{"formula": "Sr₂K₂NiO₂Se₂", "sg": "I4/mmm, tetragonal", "xc": "MACE-MPA-0 (machine-learned potential)", "average volume per atom [A^3/atom]": 22.6}
{"formula": "PbCdSSe", "sg": "P6₃mc, hexagonal", "case": "at 1 GPa", "xc": "DFT-HSE06", "calculated Eg [eV]": 1.65}
{"formula": "Re₂MoS₅Te", "sg": "Cm, monoclinic", "xc": "rev-vdW-DF2", "remark": "doubtful: the cell and its end members may not have kept one structure", "energy of mixing ΔE_mix (reference states: Mo₃S₅Te and Re₃S₅Te, both in space group Cm) [meV per atom]": 2.458}
{"formula": "LaPdNi₄", "sg": "Cmmm, orthorhombic", "xc": "DFT-PBEsol", "ΔEf [eV/atom]": -0.34}
{"formula": "InB4PSbAs3", "sg": "P1", "xc": "GW (G0W0@HSE06)", "calculated Eg [eV]": 1.63}
{"formula": "Cs₂SrCdBr₆", "sg": "Fm3̄m, cubic", "xc": "DFT-PBEsol", "bulk modulus K [GPa]": 24}
{"formula": "Sc₄S", "sg": "R3̄m, rhombohedral", "case": "at 2 GPa", "xc": "DFT (LDA)", "average volume per atom [A^3/atom]": 20.4}
{"formula": "Ga4GeSb2Te", "sg": "I-42m", "xc": "PET-MAD-S 1.6 (machine-learned potential)", "C44 [GPa]": 38.71, "VRH Poisson's ratio": 0.256, "longitudinal wave velocity of the polycrystalline aggregate [km s⁻¹]": 4.055, "shear sound speed (polycrystalline) [km s⁻¹]": 2.324, "Debye temperature ΘD from the average sound velocity [K]": 254.0}